Calculated properties

r²SCAN gives Ni5O6 (C2/m) a crystallographic density D_x of 6.21 g/cm^3, a signed distance to the hull of all other phases (positive above) of 44 meV per atom and a cohesive energy of the solid of 4.77 eV per atom.
r2SCAN+rVV10 predicts that CsAg (R-3m) has a crystallographic density D_x of 3.98 g/cm^3, a signed distance to the hull of all other phases (positive above) of 69 meV per atom, a cohesive energy of the solid of 1.90 eV per atom and a total density of states (TDOS) at E_F of 0.25 per eV per atom.
r²SCAN predicts that perovskite calcium titanate (Pnma, no. 62) has a crystallographic density D_x of 4.05 g/cm^3 and a cohesive energy of the solid of 6.51 eV per atom. In experiments on it, the density is 4.1 g/cm³ (orthorhombic phase II, 298 K).
r²SCAN predicts that BaAg2Bi2 (P4/nmm, no. 129) has a crystallographic density D_x of 8.70 g/cm^3, a signed distance to the hull of all other phases (positive above) of 9 meV per atom, a cohesive energy of the solid of 2.94 eV per atom and a total density of states (TDOS) at E_F of 0.31 per eV per atom.
r²SCAN predicts that U3Co2Ni4 (P-1, no. 2) has a crystallographic density D_x of 13.84 g/cm^3, a signed distance to the hull of all other phases (positive above) of 53 meV per atom, a cohesive energy of the solid of 5.11 eV per atom and a total density of states (TDOS) at E_F of 1.36 per eV per atom.
r2SCAN+rVV10 predicts that Hf4BN3 (I4/mmm) has a crystallographic density D_x of 13.22 g/cm^3, a cohesive energy of the solid of 7.67 eV per atom and a total density of states (TDOS) at E_F of 0.223 per eV per atom.
r²SCAN predicts that Cd24Zn7TiO32 (Cm, no. 8) has a crystallographic density D_x of 6.37 g/cm^3, a signed distance to the hull of all other phases (positive above) of 57 meV per atom, a cohesive energy of the solid of 3.42 eV per atom and a total density of states (TDOS) at E_F of 0.05 per eV per atom.
r²SCAN gives Gd2AuGe (Amm2, no. 38) a crystallographic density D_x of 9.95 g/cm^3, a signed distance to the hull of all other phases (positive above) of 2 meV per atom, a cohesive energy of the solid of 4.74 eV per atom and a total density of states (TDOS) at E_F of 0.56 per eV per atom.
r2SCAN+U+rVV10 gives orthorhombic nickel arsenate a crystallographic density D_x of 5.58 g/cm^3 and a signed distance to the hull of all other phases (positive above) of -20 meV per atom. Experimentally, Ni3(AsO4)2 (monoclinic, P21/c) has a density of 5.37 g/cm³.
r²SCAN gives Nb3AlC2 (P63/mmc) a crystallographic density D_x of 6.79 g/cm^3, a signed distance to the hull of all other phases (positive above) of 12 meV per atom, a cohesive energy of the solid of 6.99 eV per atom and a total density of states (TDOS) at E_F of 0.24 per eV per atom.
r2SCAN+rVV10 gives AgHg7As16 (P1, no. 1) a crystallographic density D_x of 7.28 g/cm^3, a signed distance to the hull of all other phases (positive above) of 68 meV per atom, a cohesive energy of the solid of 2.32 eV per atom and a total density of states (TDOS) at E_F of 0.28 per eV per atom.
r²SCAN gives Hf4GaC2 (R-3m) a crystallographic density D_x of 11.77 g/cm^3, a signed distance to the hull of all other phases (positive above) of 72 meV per atom, a cohesive energy of the solid of 7.01 eV per atom and a total density of states (TDOS) at E_F of 0.31 per eV per atom.
revTPSS predicts that kotulskite (palladium monotelluride) (P63/mmc, no. 194) has a crystallographic density D_x of 9.21 g/cm^3 and a total density of states (TDOS) at E_F of 0.51 per eV per atom. Experiment gives it a density of 9.18 g/cm³ (kotulskite, nickeline type).
r²SCAN gives Lu17Al6OsO36 (P1, no. 1) a crystallographic density D_x of 8.82 g/cm^3, a signed distance to the hull of all other phases (positive above) of 77 meV per atom and a cohesive energy of the solid of 6.97 eV per atom.
r²SCAN predicts that Dy13Tl2 (P-1, no. 2) has a crystallographic density D_x of 9.12 g/cm^3 and a total density of states (TDOS) at E_F of 0.84 per eV per atom.
DFT-LDA predicts that ThCr2Si2C (P4/mmm) has a crystallographic density D_x of 8.23 g/cm^3, a signed distance to the hull of all other phases (positive above) of -100 meV per atom and a total density of states (TDOS) at E_F of 0.76 per eV per atom.
r²SCAN gives La2Al2Ge (Cmcm, no. 63) a crystallographic density D_x of 5.19 g/cm^3, a signed distance to the hull of all other phases (positive above) of 2 meV per atom, a cohesive energy of the solid of 4.51 eV per atom and a total density of states (TDOS) at E_F of 0.40 per eV per atom.
r2SCAN+rVV10 gives monoclinic NiP2 (C2/c) a crystallographic density D_x of 4.60 g/cm^3, a signed distance to the hull of all other phases (positive above) of 32 meV per atom and a cohesive energy of the solid of 4.42 eV per atom. Experiment gives it a density of 4.62 g/cm³.
r2SCAN+rVV10 gives Ag3AsSe4 (Pmn21, no. 31) a crystallographic density D_x of 6.03 g/cm^3, a signed distance to the hull of all other phases (positive above) of 39 meV per atom and a cohesive energy of the solid of 3.01 eV per atom.
HSE gives Sr7CoTi6Ir2O24 (P1, no. 1) a crystallographic density D_x of 6.04 g/cm^3 and a signed distance to the hull of all other phases (positive above) of 44 meV per atom.
r²SCAN predicts that half-Heusler MnAuSn has a crystallographic density D_x of 9.62 g/cm^3, a signed distance to the hull of all other phases (positive above) of -26 meV per atom, a cohesive energy of the solid of 3.54 eV per atom and a total density of states (TDOS) at E_F of 0.28 per eV per atom.
r2SCAN+U gives Mn2FeWO6 (P1, no. 1) a crystallographic density D_x of 6.53 g/cm^3 and a signed distance to the hull of all other phases (positive above) of 33 meV per atom.
r2SCANh predicts that Hg8Zn7TiO16 (C2/m, no. 12) has a crystallographic density D_x of 9.18 g/cm^3 and a signed distance to the hull of all other phases (positive above) of 149 meV per atom.
r²SCAN gives Zn2GaPN4 (Pmn21, no. 31) a crystallographic density D_x of 5.62 g/cm^3, a signed distance to the hull of all other phases (positive above) of 25 meV per atom and a cohesive energy of the solid of 4.12 eV per atom.
r²SCAN predicts that MgSiSbP (I212121, no. 24) has a crystallographic density D_x of 3.41 g/cm^3, a signed distance to the hull of all other phases (positive above) of 123 meV per atom and a cohesive energy of the solid of 3.34 eV per atom.
r²SCAN gives Li2Pd3Cu3 (Pmmm, no. 47) a crystallographic density D_x of 8.56 g/cm^3, a signed distance to the hull of all other phases (positive above) of 8 meV per atom, a cohesive energy of the solid of 3.64 eV per atom and a total density of states (TDOS) at E_F of 0.23 per eV per atom.
r²SCAN gives BaZrN2 (P4/nmm, no. 129) a crystallographic density D_x of 5.83 g/cm^3, a signed distance to the hull of all other phases (positive above) of -136 meV per atom and a cohesive energy of the solid of 5.85 eV per atom.
r²SCAN gives PdHg (P213, no. 198) a crystallographic density D_x of 14.04 g/cm^3, a signed distance to the hull of all other phases (positive above) of 74 meV per atom, a cohesive energy of the solid of 2.42 eV per atom and a total density of states (TDOS) at E_F of 0.41 per eV per atom. As measured, PdHg (potarite, P4/mmm) has a density of 15.03 g/cm³.
r2SCAN+rVV10 gives LiY2Zn16 (R3m) a crystallographic density D_x of 7.04 g/cm^3, a signed distance to the hull of all other phases (positive above) of 2 meV per atom, a cohesive energy of the solid of 2.25 eV per atom and a total density of states (TDOS) at E_F of 0.29 per eV per atom.
r2SCAN+rVV10 predicts that MgO (Fm-3m) has a crystallographic density D_x of 3.65 g/cm^3, a signed distance to the hull of all other phases (positive above) of -1591 meV per atom and a cohesive energy of the solid of 5.37 eV per atom. Experimentally, it has a density of 3.6 g/cm³ (periclase, cubic) and a cohesive energy of 998.57 kJ/mol (298 K).
r2SCAN+rVV10 gives Si2Se (Cmcm) a crystallographic density D_x of 3.28 g/cm^3, a signed distance to the hull of all other phases (positive above) of 53 meV per atom and a cohesive energy of the solid of 4.31 eV per atom.
r²SCAN gives BaAu2Se2 (I41/amd, no. 141) a crystallographic density D_x of 7.66 g/cm^3, a signed distance to the hull of all other phases (positive above) of -10 meV per atom and a cohesive energy of the solid of 3.81 eV per atom.